HSE06+TS (on r2SCAN+rVV10's structures) gives Sb(BF₄)F₄ (Cmcm) (scheme: MBD-FI, parts: molecules) a HSE06+TS lattice energy of 41.4 kJ mol⁻¹.